F occupying the oxygen site in amorphous 2:1:3 In-Ga-Zn oxide, site: O, original bonds: O–Zn 1.88 Å, O–Zn 1.92 Å, O–In 2.04 Å
functional: hybrid DFT (HSE06)
remark: a learned potential made the glass; not checked against measurements; one site in one model
(-/+) level's depth below the conduction band minimum: -0.74 eV

Heusler LaAg2In, r2SCAN lattice parameters and atomic positions
functional: r²SCAN+SOC
remark: the lattice has imaginary phonons at 295 K in one or more functionals
resistivity–mean free path product, constant-λ approximation: 19.0 ×10⁻¹⁶ Ω m²

CH2CHC(O)CHCHCCH on Mo(110)
functional: RPBE//rev-vdW-DF2
remark: the same calculation in rev-vdW-DF2 missed its lab check
E_ads (negative if bound): -4.89 eV
formation energy relative to CH4(g), H2O(g) and H2(g): 7.38 eV

CHNH(ads) on PtSi(011) (b < a < c setting) with outermost Si layer
functional: rev-vdW-DF2
remark: this method missed its lab check
formation energy relative to CH4(g), NH3(g) and H2(g): 1.43 eV

a free-standing (011) film of 8 cation layers cut from polar orthorhombic (Pca21) Hf0.5Zr0.5O2, polar axis c, Hf and Zr in alternate planes, with 1 × (OH⁻ added on the positive face and H⁺ added on the negative face) per 37 Å² cell
functional: r²SCAN+rVV10
remark: not checked against measurements
Δd_7,8/d_bulk (cation layers counted from the positive-polarization face): -9.5 %

alpha-quartz silicon(IV) oxide (P3_221), interstitial H atom adjacent to Ga replacing Si, spin state with total moment 1 μB for defect charge +1 and 0 μB for defect charge 0
functional: DFT (r2SCAN)
remark: one charge would lose its carrier to a band; depends on the cell's size; from an extrapolated curve; such values missed their lab check
lattice relaxation energy in charge state +1, starting from the relaxed structure of charge state 0: 0.41 eV
Huang-Rhys parameter for charge state +1, from the relaxed geometry of charge state 0: 6.3

solid In(C4H10NO)(Me)2 (C4H10NO has SMILES CNCCC[O-]), molecular crystal, space group P21, 2 formula units per primitive cell, hypothetical packing copied from the Ga analogue
functional: rev-vdW-DF2
remark: the real compound may be bridged, and far less volatile
average length of the In–O bonds: 2.124 Å
average length of the In–C bonds: 2.180 Å
average length of the In–N bonds: 2.292 Å
minimum intermolecular O–H distance: 1.72 Å
minimum intermolecular O–N distance: 2.77 Å
minimum intermolecular C–H distance: 2.58 Å

orthorhombic nickel monosilicide (Pnma), isostructural with MnP, axes chosen so that b < a < c, pulled parallel to [011], only the axial stress nonzero
functional: DFT (r2SCAN)
remark: the structure may change to another form before the highest stress; past the peak, where the crystal may have given way
lateral strain in the [100] direction at 19.7% elongation: -7.4 %

gaseous CF2BrI⁺, doublet, cation of: bromodifluoroiodomethane
functional: ωB97X-D3(BJ)
central atom–ligand distance d(C–F): 1.301 Å
d(C–Br): 1.933 Å
d(C–I): 2.163 Å
θ(Br–C–F): 113 degrees
θ(Br–C–I): 92 degrees
F-C-F bond angle: 112 degrees

amorphous InGaZnO4 with a low mass density of 5.53 g cm⁻³, Zn atom (bonded to 5 O; 3.87 Å from the defect) at an O vacancy holding one H (charge -1; as H on metal; the missing O was bonded to 1 In, 1 Ga and 2 Zn; nearest metals Zn at 1.9 Å, Ga at 1.9 Å, In at 2.3 Å, Zn at 2.4 Å and Ga at 3.5 Å)
functional: LAK on r²SCAN geometries
remark: such values missed their lab check; a learned potential made the glass; it may ionize in a larger cell; metals trap two of the electrons, and in HSE06 such forms are almost never as stable as charge +1
C_Q (e²qQ/h) of ⁶⁷Zn: -30.9 MHz

[Cu(C6H5O7)(H2O)3]− in water, octahedral, doublet, ligand bound by 1 alcohol OH and 2 carboxyl O, protonated at coordinated alcohol O; ligand, in any protonation state: citrate
functional: B3LYP-D4/C-PCM with no outer waters
highest harmonic vibrational frequency: 3840 cm-1

the gas-phase ion-pair formation e⁻ + Mo(MeCp)(CO)2(NO) → Mo(MeCp)(CO)2⁺ + NO⁻ + e⁻
functional: ωB97M-V//ωB97X-D3(BJ)
remark: not checked against measurements; far from the other functionals; a ground state's spin is unsure
0 K thermochemical threshold energy: 9.66 eV

amorphous In-Ga-O with In:Ga = 1:2, In atom (with a share of the trapped electrons; neighbours O at 2.13, 2.15 and 2.36 Å; nearest metal Ga at 2.79 Å; 1.96 Å from the defect) at an O vacancy holding one H (charge -1; as H on metal; the missing O was bonded to 2 In and 1 Ga; nearest metals Ga at 1.5 Å, In at 2.0 Å, In at 2.4 Å, Ga at 3.0 Å and Ga at 3.4 Å)
functional: LAK ΔSCF on r²SCAN geometries
remark: not checked against measurements; a learned potential made the glass; metals trap two of the electrons, and in HSE06 such forms are almost never as stable as charge +1; without the cell's charged background, about 0.2 eV higher per unit of positive charge
In 3d BE shift vs. mean In BE of the defect-free film: -0.72 eV

YF3(010), top Y atom (originally bonded to 8 F) carrying 1 Cl (the surface has 1 F fewer), 1.66 nm² surface cell
functional: r²SCAN+rVV10
Bader charge on Y: 2.40 e
outward movement of the Y atom: -0.01 Å
minimum bond length of the Y atom to the surface: 2.22 Å
number of remaining Y–surface bonds: 7

NH2/NH-terminated amorphous Si3N4 (4.3 NH2/nm², 4.3 NH/nm²), reaction N-H* + WCl5 → N-WCl4* + HCl, 1.16 nm² supercell
functional: optB88-vdW//r²SCAN+rVV10
remark: not checked against measurements; its edge-sharing tetrahedra may be unusually reactive; one patch of a glass that a learned potential made; other bonds change too; the slab has a lower form
energy of the adsorbed products relative to the separated reactants: -2.08 eV
overall reaction energy, separated reactants to separated products: -1.95 eV
energy required to desorb the gaseous product: 0.13 eV

TiN(100) + 5.6 Br/nm² (adsorbed on the bare surface), removal of one surface atom as TiBr(g), 0.71 nm² surface cell
functional: r²SCAN+rVV10
remark: not checked against measurements; an upper bound
removal energy of the most easily removed site found, with surface species providing any ligands: 7.68 eV